First-principles data

| crystal | system | theory | remark | result |
|---|---|---|---|---|
| the reaction CH3C(CH2)CH2* → CH3C(CH)CH2* + H* on W(110) | - | harmonic transition-state theory on optB88-vdW//rev-vdW-DF2 | the same calculation in rev-vdW-DF2 missed its lab check on barriers | log10 of the forward rate constant in s⁻¹ (200 °C) 10.2; log10 of the forward rate constant in s⁻¹ (300 °C) 10.8; log10 of the forward rate constant in s⁻¹ (400 °C) 11.3; log10 of the backward rate constant in s⁻¹ (300 °C, per site at unit coverages) 5.9 |
| the reaction SiClN(CH3)2* → SiN(CH3)2* + Cl* on Si-terminated ZrSi2(021) (axes c < a < b) | - | harmonic transition-state theory on r2SCAN+rVV10//rev-vdW-DF2 | the same calculation in rev-vdW-DF2 missed its lab check on barriers; the barrier may be too low, as DFT didn't follow the whole path | log10 of the forward rate constant in s⁻¹ (200 °C) 11.1; log10 of the forward rate constant in s⁻¹ (300 °C) 11.6; log10 of the forward rate constant in s⁻¹ (400 °C) 11.9; log10 of the backward rate constant in s⁻¹ (300 °C, per site at unit coverages) 2.5 |
| the reaction SiFCH3* → SiCH3* + F* on Si-terminated hexagonal MoSi2(10-11) | - | harmonic transition-state theory on RPBE//rev-vdW-DF2 | - | log10 of the forward rate constant in s⁻¹ (200 °C) 7.5; log10 of the forward rate constant in s⁻¹ (300 °C) 8.3; log10 of the forward rate constant in s⁻¹ (400 °C) 8.9; log10 of the backward rate constant in s⁻¹ (300 °C, per site at unit coverages) 6.8 |
| *CCHCHCC → *CHCHC + *C2 on the Al-terminated (100) facet of RuAl | - | harmonic transition-state theory on r2SCAN+rVV10//rev-vdW-DF2 | the same calculation in rev-vdW-DF2 missed its lab check on barriers | log10 of the forward rate constant in s⁻¹ (200 °C) 3.4; log10 of the forward rate constant in s⁻¹ (300 °C) 5.2; log10 of the forward rate constant in s⁻¹ (400 °C) 6.5; log10 of the backward rate constant in s⁻¹ (300 °C, per site at unit coverages) 8.4 |
| bond scission of adsorbed CH$_3$N(CH$_3$)CH$_2$C(CH$_3$)(O)O that gives CH$_3$N(CH$_3$)CH$_2$C(CH$_3$)O* and O* on copper (111) | - | harmonic transition-state theory on optB88-vdW//rev-vdW-DF2 | the same calculation in rev-vdW-DF2 missed its lab check on barriers | log10 of the forward rate constant in s⁻¹ (200 °C) 10.3; log10 of the forward rate constant in s⁻¹ (300 °C) 10.8; log10 of the forward rate constant in s⁻¹ (400 °C) 11.2 |
| the reaction SiBr2* → SiBr* + Br* on Mo(111) | - | harmonic transition-state theory on r2SCAN+rVV10//rev-vdW-DF2 | the same calculation in rev-vdW-DF2 missed its lab check on barriers; a reactant or product has no intact minimum; further bonds break past the saddle | log10 of the forward rate constant in s⁻¹ (200 °C) 12.0; log10 of the forward rate constant in s⁻¹ (300 °C) 12.1; log10 of the forward rate constant in s⁻¹ (400 °C) 12.2; log10 of the reaction probability per collision from the gas (300 °C) 0.0 |
| bond cleavage in CH$_2$CHCCH* yielding CH$_2$CHCC* and H* on the Mo/N-terminated (001) facet of β-phase Mo$_2$N | - | harmonic transition-state theory on RPBE//rev-vdW-DF2 | the program warned about an electronic state | log10 of the forward rate constant in s⁻¹ (200 °C) 8.8; log10 of the forward rate constant in s⁻¹ (300 °C) 9.5; log10 of the forward rate constant in s⁻¹ (400 °C) 10.0; log10 of the backward rate constant in s⁻¹ (300 °C, per site at unit coverages) 8.1; log10 of the reaction probability per collision from the gas (300 °C) 0.0 |
| the reaction CCCHCHCC* → CCCHCCC* + H* on Al/Ir-terminated IrAl(110) | - | harmonic transition-state theory on r2SCAN+rVV10//rev-vdW-DF2 | the same calculation in rev-vdW-DF2 missed its lab check on barriers; a much lower path may exist | log10 of the forward rate constant in s⁻¹ (200 °C) -7.5; log10 of the forward rate constant in s⁻¹ (300 °C) -3.7; log10 of the forward rate constant in s⁻¹ (400 °C) -1.0; log10 of the backward rate constant in s⁻¹ (300 °C, per site at unit coverages) 2.6 |
| reaction Ru(EtCp)(dmpd)* + O* → Ru(CH3C(CH2)CHC(CH2)CH2)(EtCp)* + OH* on Ru(10-15) | dmpd: 2,4-dimethylpentadienyl | harmonic transition-state theory on r2SCAN+rVV10//rev-vdW-DF2 | the same calculation in rev-vdW-DF2 missed its lab check on barriers; the barrier may be too low, as DFT didn't follow the whole path; the barrier may be far too high, as the path may not begin at the reactant's lowest pose | log10 of the forward rate constant in s⁻¹ (200 °C, per site at unit coverages) -10.0; log10 of the forward rate constant in s⁻¹ (300 °C, per site at unit coverages) -6.3; log10 of the forward rate constant in s⁻¹ (400 °C, per site at unit coverages) -3.6; log10 of the backward rate constant in s⁻¹ (300 °C, per site at unit coverages) -15.3 |
| AlFI$_2$_ads → AlFI_ads + I_ads on aluminum-terminated Al$_3$Ta(110) | - | harmonic transition-state theory on rev-vdW-DF2 | this method missed its lab check on barriers | log10 of the forward rate constant in s⁻¹ (200 °C) 7.6; log10 of the forward rate constant in s⁻¹ (300 °C) 8.4; log10 of the forward rate constant in s⁻¹ (400 °C) 9.1; log10 of the backward rate constant in s⁻¹ (300 °C, per site at unit coverages) 12.3; log10 of the reaction probability per collision from the gas (300 °C) 0.0 |
| CH$_3$CH$_2$CH$_2$* → CH$_3$CH$_2$CH* + H* step on the Si-terminated IrSi(011) slab (axes b < a < c) | - | harmonic transition-state theory on r2SCAN+rVV10//rev-vdW-DF2 | the same calculation in rev-vdW-DF2 missed its lab check on barriers | log10 of the forward rate constant in s⁻¹ (200 °C) 3.2; log10 of the forward rate constant in s⁻¹ (300 °C) 4.9; log10 of the forward rate constant in s⁻¹ (400 °C) 6.1; log10 of the backward rate constant in s⁻¹ (300 °C, per site at unit coverages) 7.3 |
| reaction Ta(CH3OH)N* → TaN* + CH3OH* on N-terminated ε-TaN(10-11) | - | harmonic transition-state theory on rev-vdW-DF2 | this method missed its lab check on barriers; the barrier may be far too high, as the path may not begin at the reactant's lowest pose | log10 of the forward rate constant in s⁻¹ (200 °C) 0.7; log10 of the forward rate constant in s⁻¹ (300 °C) 2.8; log10 of the forward rate constant in s⁻¹ (400 °C) 4.2; log10 of the backward rate constant in s⁻¹ (300 °C, per site at unit coverages) 2.1 |
| decomposition of chemisorbed or physisorbed CH$_3$NC to surface-bound CH$_2$NC and H on Al/Rh-terminated RhAl(110) | - | harmonic transition-state theory on RPBE//rev-vdW-DF2 | the barrier may be too low, as DFT didn't follow the whole path | log10 of the forward rate constant in s⁻¹ (200 °C) -3.9; log10 of the forward rate constant in s⁻¹ (300 °C) -1.1; log10 of the forward rate constant in s⁻¹ (400 °C) 0.8; log10 of the backward rate constant in s⁻¹ (300 °C, per site at unit coverages) 8.8 |
| cleavage of iodine from surface-bound SiH$_2$I$_2$, with SiH$_2$I and I both staying adsorbed, on C54-TiSi$_2$(111) terminated by silicon | - | harmonic transition-state theory on RPBE//rev-vdW-DF2 | a pose with a barely broken bond is lower; it probably has a faster way to split; the reactant is unbound in this method, so this means little | log10 of the forward rate constant in s⁻¹ (200 °C) 10.2; log10 of the forward rate constant in s⁻¹ (300 °C) 10.6; log10 of the forward rate constant in s⁻¹ (400 °C) 10.9 |
| bond scission of adsorbed CHCHCHCCCHO that gives CCHCHCCCHO* and H* on iridium (211) | - | harmonic transition-state theory on RPBE//rev-vdW-DF2 | - | log10 of the forward rate constant in s⁻¹ (200 °C) 5.8; log10 of the forward rate constant in s⁻¹ (300 °C) 7.2; log10 of the forward rate constant in s⁻¹ (400 °C) 8.1; log10 of the backward rate constant in s⁻¹ (300 °C, per site at unit coverages) 6.7 |
| Ni(CH$_2$CHCH$_2$)(CH$_2$CHCH)* fragmentation step giving Ni(CH$_2$CHCH$_2$)* + CH$_2$CHCH* on a NiAl(110) slab with an Al/Ni mixed termination | - | harmonic transition-state theory on RPBE//rev-vdW-DF2 | the saddle has no imaginary mode on a rigid slab | log10 of the forward rate constant in s⁻¹ (200 °C) 6.0; log10 of the forward rate constant in s⁻¹ (300 °C) 7.2; log10 of the forward rate constant in s⁻¹ (400 °C) 8.1; log10 of the backward rate constant in s⁻¹ (300 °C, per site at unit coverages) 8.3 |
| decomposition of chemisorbed or physisorbed CH$_3$C(CH$_2$)NH to surface-bound CH$_3$C(CH$_2$)N and H on Ni/Si-terminated NiSi(111) | - | harmonic transition-state theory on rev-vdW-DF2 | this method missed its lab check on barriers | log10 of the forward rate constant in s⁻¹ (200 °C) -0.2; log10 of the forward rate constant in s⁻¹ (300 °C) 2.1; log10 of the forward rate constant in s⁻¹ (400 °C) 3.8; log10 of the backward rate constant in s⁻¹ (300 °C, per site at unit coverages) 0.5 |
| the reaction PF2* → PF* + F* on Ru/Si-terminated CsCl-type RuSi(110) | - | harmonic transition-state theory on RPBE//rev-vdW-DF2 | - | log10 of the forward rate constant in s⁻¹ (200 °C) 3.8; log10 of the forward rate constant in s⁻¹ (300 °C) 5.4; log10 of the forward rate constant in s⁻¹ (400 °C) 6.5; log10 of the backward rate constant in s⁻¹ (300 °C, per site at unit coverages) 6.8 |
| RhCl(PF$_3$)(a) → RhCl(a) + PF$_3$(a) on oxygen-precovered rhodium (111) at 6.0 O nm⁻² | surface cell area 1.01 nm² | harmonic transition-state theory on optB88-vdW//rev-vdW-DF2 | the same calculation in rev-vdW-DF2 missed its lab check on clean surfaces' barriers; the barrier may be too high, as the path starts above the reactants' lowest state; the layer rearranges into a higher form than its reference, and a lower one may exist; the barrier may be too low, as DFT didn't follow the whole path | log10 of the forward rate constant in s⁻¹ (200 °C) 2.4; log10 of the forward rate constant in s⁻¹ (300 °C) 4.2; log10 of the forward rate constant in s⁻¹ (400 °C) 5.5; log10 of the backward rate constant in s⁻¹ (300 °C, per site at unit coverages) 0.2 |
| the reaction Al(acac)(CH3)* → Al(acac)* + CH3* on Al/Sc-terminated Al3Sc(111) | acac: acetylacetonate | harmonic transition-state theory on RPBE//rev-vdW-DF2 | - | log10 of the forward rate constant in s⁻¹ (200 °C) 6.5; log10 of the forward rate constant in s⁻¹ (300 °C) 7.7; log10 of the forward rate constant in s⁻¹ (400 °C) 8.6; log10 of the backward rate constant in s⁻¹ (300 °C, per site at unit coverages) 6.8 |
| reaction Al(CH3)(Cp)* → Al(Cp)* + CH3* on Al-terminated Al3Ti(110) | - | harmonic transition-state theory on RPBE//rev-vdW-DF2 | - | log10 of the forward rate constant in s⁻¹ (200 °C) 11.8; log10 of the forward rate constant in s⁻¹ (300 °C) 12.0; log10 of the forward rate constant in s⁻¹ (400 °C) 12.1; log10 of the backward rate constant in s⁻¹ (300 °C, per site at unit coverages) 9.0 |
| CH$_3$CH* fragmentation step giving CH$_3$* + CH* on a CoAl(110) slab with an Al/Co mixed termination | - | harmonic transition-state theory on rev-vdW-DF2 | this method missed its lab check on barriers | log10 of the forward rate constant in s⁻¹ (200 °C) -0.1; log10 of the forward rate constant in s⁻¹ (300 °C) 2.1; log10 of the forward rate constant in s⁻¹ (400 °C) 3.7; log10 of the backward rate constant in s⁻¹ (300 °C, per site at unit coverages) 0.5 |
| reaction cyclo[CH(SiCl)CHCHCHCH]* → cyclo[CH(Si)CHCHCHCH]* + Cl* on Si-terminated CoSi$_2$(111) | - | harmonic transition-state theory on RPBE//rev-vdW-DF2 | - | log10 of the forward rate constant in s⁻¹ (200 °C) 9.6; log10 of the forward rate constant in s⁻¹ (300 °C) 10.5; log10 of the forward rate constant in s⁻¹ (400 °C) 11.2; log10 of the backward rate constant in s⁻¹ (300 °C, per site at unit coverages) 5.8 |
| Co(CH$_2$CCH$_2$)(CO)$_3$* → Co(CO)$_3$* + CH$_2$CCH$_2$* on Co(0001) | - | harmonic transition-state theory on RPBE//rev-vdW-DF2 | - | log10 of the forward rate constant in s⁻¹ (200 °C) 9.3; log10 of the forward rate constant in s⁻¹ (300 °C) 10.0; log10 of the forward rate constant in s⁻¹ (400 °C) 10.5 |
| SiCl$_2$F* dissociation to SiCl$_2$* + F* on Ni-terminated δ-Ni$_2$Si(100) (cell axes ordered b < a < c) | - | harmonic transition-state theory on rev-vdW-DF2 | this method missed its lab check on barriers | log10 of the forward rate constant in s⁻¹ (200 °C) 1.4; log10 of the forward rate constant in s⁻¹ (300 °C) 3.4; log10 of the forward rate constant in s⁻¹ (400 °C) 4.8; log10 of the backward rate constant in s⁻¹ (300 °C, per site at unit coverages) 8.1 |
| reaction Hf(N(CH3)2)4* → Hf(CH3NCH2)(N(CH3)2)3* + H* on Hf/N-terminated HfN(100) | - | harmonic transition-state theory on rev-vdW-DF2 | this method missed its lab check on barriers; the program warned about an electronic state; the barrier may be too low, as DFT didn't follow the whole path | log10 of the forward rate constant in s⁻¹ (200 °C) 9.3; log10 of the forward rate constant in s⁻¹ (300 °C) 9.8; log10 of the forward rate constant in s⁻¹ (400 °C) 10.2; log10 of the backward rate constant in s⁻¹ (300 °C, per site at unit coverages) 2.7; log10 of the reaction probability per collision from the gas (300 °C) 0.0 |
| the reaction Ti(N(CH3)2)2Cl2* + Al(CH3)3* → Ti(N(CH3)2)2Cl* + Al(CH3)3Cl* on Al-terminated γ-TiAl(110) | - | harmonic transition-state theory on RPBE//rev-vdW-DF2 | the saddle is only one stage's, and another may be higher; DFT didn't follow the whole path | log10 of the forward rate constant in s⁻¹ (200 °C, per site at unit coverages) 8.0; log10 of the forward rate constant in s⁻¹ (300 °C, per site at unit coverages) 9.1; log10 of the forward rate constant in s⁻¹ (400 °C, per site at unit coverages) 9.9; log10 of the backward rate constant in s⁻¹ (300 °C, per site at unit coverages) 6.4 |
| decomposition of chemisorbed or physisorbed CH$_3$C(CH$_2$)CH$_2$ to surface-bound CH$_3$C(CH)CH$_2$ and H on N/Ti-terminated TiN(100) | - | harmonic transition-state theory on rev-vdW-DF2 | this method missed its lab check on barriers | log10 of the forward rate constant in s⁻¹ (200 °C) -6.6; log10 of the forward rate constant in s⁻¹ (300 °C) -3.1; log10 of the forward rate constant in s⁻¹ (400 °C) -0.7; log10 of the backward rate constant in s⁻¹ (300 °C, per site at unit coverages) 10.5 |
| scission of surface-bound C$_2$H$_6$ to 2 surface CH$_3$ on the silicon-terminated (112) facet of tetragonal WSi$_2$ | - | harmonic transition-state theory on optB88-vdW//rev-vdW-DF2 | the same calculation in rev-vdW-DF2 missed its lab check on barriers | log10 of the forward rate constant in s⁻¹ (200 °C) -8.9; log10 of the forward rate constant in s⁻¹ (300 °C) -5.2; log10 of the forward rate constant in s⁻¹ (400 °C) -2.5; log10 of the backward rate constant in s⁻¹ (300 °C, per site at unit coverages) -16.3; log10 of the reaction probability per collision from the gas (300 °C) -16.7 |